First-principles data

Q: What does r2SCAN meta-GGA give for cubic CsGeI3 in Pm-3m?
A: The closest interatomic contact involving cesium is 4.215 Å.